With B3LYP-D4/C-PCM with no outer waters, we obtain for [Zn(C10H13N2O8)]− in water (distorted octahedral, singlet, ligand bound by 2 amine N and 4 carboxyl O, protonated at carboxyl O; ligand, in any protonation state: ethylenediaminetetraacetate) a shortest bond length from Zn to the ligand's carboxyl O of 2.047 Å, a longest bond length from Zn to the ligand's carboxyl O of 2.284 Å, a shortest bond length from Zn to the ligand's amine N of 2.203 Å and a longest bond length from Zn to the ligand's amine N of 2.246 Å.